Computed values

With r2SCAN+rVV10 shifted to the HSE06 gap, we obtain for MgH<sub>6</sub>S<sub>4</sub>O<sub>16</sub> [P2<sub>1</sub>/c, #14] an onset of direct absorption at 1 per μm of 9.44 eV, a theoretical onset above band gap of 1.13 eV, an onset of direct absorption at 10 per μm of 10.22 eV, a direct absorption at 589 nm of 0.00 per μm and an efficiency of an ideal solar cell 0.5 μm thick by direct absorption of 0.0 %.

With r2SCAN+rVV10, we obtain for InScMnSe<sub>3</sub> [P2<sub>1</sub>/m, #11] a formation energy of -1.17 eV/atom.